interstitial C near the SiO2 interfaces with the +c and −c polar faces of 4H-SiC (interface model 3), d = 0.6 Å into a-SiO2 from interface 2, 4H-SiC C face (000-1) against SiO2, charge +2 bonded to 1 C + 1 O, charge -2 bonded to 1 C + 1 H + 1 O + 1 Si by r2SCAN meta-GGA (remark: one site in one model; includes a wider rearrangement of the stack; the same calculation in HSE06 missed its lab check) -> effective electron correlation energy, U_eff, of the defect in charge state +1 -0.46 eV
N_O point defect close to the interface of amorphous Al2O3 on amorphous InGa3Zn2O8, at a depth of 6.3 Å in amorphous InGa3Zn2O8 from interface 1, with 1 Ga, 2 In and 1 Zn nearest neighbors by r2SCAN meta-GGA (remark: one site in one model; includes a wider rearrangement of the stack; not converged with the cell's size; an unsure charge correction; its depth differs with its charge; the same calculation in HSE06 missed its lab check) -> effective electron correlation energy, U_eff, of the defect in charge state +2 -0.93 eV
near-interface interstitial H atom in the Al2O3-on-Al0.25Ga0.75N(0001) stack, 4.8 Å inside the amorphous Al2O3 from interface 1, where it meets the Ga face (0001) of Al0.25Ga0.75N, charge +1 geometry bonded to 1 O, charge -1 geometry bonded to 1 Al by TASK (remark: one site in one model; the H stays a proton, with its electrons on the stack's own atoms; the same calculation in HSE06 missed its lab check) -> effective electron correlation energy, U_eff, of the defect in charge state 0 -3.35 eV
an In vacancy near the interface of Al2O3 on In-terminated InP(001), 1.2 Å into the InP from interface 1, the upper cation-terminated (001) face of InP against Al2O3, at a site bonded to 2 O + 2 P by r2SCAN meta-GGA (remark: one site in one model; the defect moves or rebonds away from this site; includes a wider rearrangement of the stack; not converged with the cell's size; the same calculation in HSE06 missed its lab check) -> effective electron correlation energy, U_eff, of the defect in charge state 0 -0.24 eV
As vacancy close to the In0.5Ga0.5As(110)/Al2O3 interface, distance into In0.5Ga0.5As from interface 2 of 9.1 Å, interface 2 being the lower (110) face of In0.5Ga0.5As against Al2O3, neighbours 2 Ga + 2 In by HSE06 hybrid DFT (remark: one site in one model; this method missed its lab check) -> effective electron correlation energy, U_eff, of the defect in charge state +2 -0.60 eV, effective electron correlation energy, U_eff, of the defect in charge state +1 1.35 eV, effective electron correlation energy, U_eff, of the defect in charge state 0 -0.31 eV, effective electron correlation energy, U_eff, of the defect in charge state -1 0.70 eV